Sn2In2Au5 (C2/m) by r²SCAN -> elastic modulus c11 123 GPa, elastic modulus c12 62.3 GPa, elastic modulus c13 75.0 GPa, elastic modulus c22 85.2 GPa, elastic modulus c23 80.8 GPa, elastic modulus c33 158 GPa
V2Cr4O9 (P-3c1) by r²SCAN+U -> elastic modulus c11 357 GPa, elastic modulus c12 161 GPa, elastic modulus c13 172 GPa, elastic modulus c33 352 GPa, elastic modulus c44 92.8 GPa, elastic modulus c14 -8.1 GPa
C7H8O (P2_1) by r²SCAN+rVV10 -> elastic modulus c46 -4.9 GPa
low-temperature trilithium arsenate by r²SCAN -> elastic modulus c11 127 GPa, elastic modulus c12 52.1 GPa, elastic modulus c13 39.9 GPa, elastic modulus c22 127 GPa, elastic modulus c23 37.1 GPa, elastic modulus c33 129 GPa
Ir7Ba2O18 (P-1) by r²SCAN -> elastic modulus c24 -20.8 GPa, elastic modulus c25 -6.2 GPa, elastic modulus c26 -10.9 GPa, elastic modulus c34 -3.9 GPa, elastic modulus c35 -23.6 GPa, elastic modulus c36 11.2 GPa
V2Mo2C3 (C2/m) by r²SCAN -> elastic modulus c44 146 GPa, elastic modulus c55 170 GPa, elastic modulus c66 169 GPa, elastic modulus c15 24.4 GPa, elastic modulus c25 4.0 GPa, elastic modulus c35 71.7 GPa
HfGaSbO6 (P4_2nm) by r²SCAN -> elastic modulus c11 280 GPa, elastic modulus c12 179 GPa, elastic modulus c13 151 GPa, elastic modulus c33 443 GPa, elastic modulus c44 106 GPa, elastic modulus c66 204 GPa
Rh5Ta (Cmmm) by r²SCAN -> elastic modulus c11 420 GPa, elastic modulus c12 211 GPa, elastic modulus c13 206 GPa, elastic modulus c22 423 GPa, elastic modulus c23 196 GPa, elastic modulus c33 421 GPa
CuCaBaF7 (P2_1/c) by r²SCAN -> elastic modulus c46 -7.4 GPa
C14H10CuN6O4 (Cc) by r²SCAN+rVV10 -> elastic modulus c11 30.2 GPa, elastic modulus c12 18.5 GPa, elastic modulus c13 17.3 GPa, elastic modulus c22 24.6 GPa, elastic modulus c23 16.3 GPa, elastic modulus c33 27.3 GPa
K3V3O8 (P-3m1) by r²SCAN+U -> elastic modulus c11 151 GPa, elastic modulus c12 47.2 GPa, elastic modulus c13 15.8 GPa, elastic modulus c33 102 GPa, elastic modulus c44 20.5 GPa, elastic modulus c14 -4.2 GPa
FeOF3 (P-1) by r²SCAN+U+rVV10 -> elastic modulus c11 218 GPa, elastic modulus c12 17.3 GPa, elastic modulus c13 5.9 GPa, elastic modulus c22 144 GPa, elastic modulus c23 3.9 GPa, elastic modulus c33 10.3 GPa
Sn5Pd (I4/mcm) by r²SCAN -> elastic modulus c11 92.7 GPa, elastic modulus c12 39.8 GPa, elastic modulus c13 46.6 GPa, elastic modulus c33 63.4 GPa, elastic modulus c44 6.6 GPa, elastic modulus c66 24.9 GPa
PtAuZn2 (Pmmm) by r²SCAN -> elastic modulus c11 222 GPa, elastic modulus c12 153 GPa, elastic modulus c13 123 GPa, elastic modulus c22 197 GPa, elastic modulus c23 136 GPa, elastic modulus c33 236 GPa
Ca3TeO6 (P21/c) by r²SCAN -> elastic modulus c44 72.5 GPa, elastic modulus c55 60.6 GPa, elastic modulus c66 74.8 GPa, elastic modulus c15 -1.9 GPa, elastic modulus c25 -15.7 GPa, elastic modulus c35 19.1 GPa
La2Ru3B5 (C2) by r²SCAN -> elastic modulus c11 268 GPa, elastic modulus c12 72.0 GPa, elastic modulus c13 106 GPa, elastic modulus c22 337 GPa, elastic modulus c23 109 GPa, elastic modulus c33 258 GPa
Sn4In4Mg3 (C2/m) by r²SCAN -> elastic modulus c11 60.2 GPa, elastic modulus c12 40.3 GPa, elastic modulus c13 26.7 GPa, elastic modulus c22 68.5 GPa, elastic modulus c23 24.5 GPa, elastic modulus c33 100 GPa
Mg4CuAu2 (R-3m) by r²SCAN -> elastic modulus c11 124 GPa, elastic modulus c12 58.2 GPa, elastic modulus c13 43.3 GPa, elastic modulus c33 122 GPa, elastic modulus c44 30.6 GPa, elastic modulus c14 -7.7 GPa
SnP15 (P-1) by r²SCAN+rVV10 -> elastic modulus c24 4.1 GPa, elastic modulus c25 -4.7 GPa, elastic modulus c26 33.7 GPa, elastic modulus c34 -2.6 GPa, elastic modulus c35 5.0 GPa, elastic modulus c36 0.5 GPa
SrBa8 (Cmcm) by r²SCAN -> elastic modulus c11 18.8 GPa, elastic modulus c12 8.6 GPa, elastic modulus c13 2.0 GPa, elastic modulus c22 18.8 GPa, elastic modulus c23 1.9 GPa, elastic modulus c33 18.5 GPa
SrCl2·6H2O (P321) by r²SCAN+rVV10 -> elastic modulus c11 45.0 GPa, elastic modulus c12 27.2 GPa, elastic modulus c13 15.0 GPa, elastic modulus c33 32.4 GPa, elastic modulus c44 12.2 GPa, elastic modulus c14 1.4 GPa
Co2VTi (P4/mmm) by r²SCAN -> elastic modulus c11 304 GPa, elastic modulus c12 123 GPa, elastic modulus c13 129 GPa, elastic modulus c33 297 GPa, elastic modulus c44 95.4 GPa, elastic modulus c66 95.2 GPa
Ga4Rh4La3 (I-43m) by r²SCAN -> elastic modulus c11 156 GPa, elastic modulus c12 91.4 GPa, elastic modulus c44 35.4 GPa
CrCoLa2O6 (R-3) by r²SCAN+U -> elastic modulus c15 4.0 GPa